Compound & Symmetry & Method & Remark & Formation energy referenced to the Fm$\bar{3}$m phases of Cs$_{2}$AgInCl$_{6}$ and Cs$_{2}$AgInBr$_{6}$ [meV atom⁻¹] \\
\hline
Ag1 Br5 Cl1 Cs2 In1 & I4mm, No. 107 & PBE & doubtful: it includes the strain energy of another functional's geometry & 2.128 \\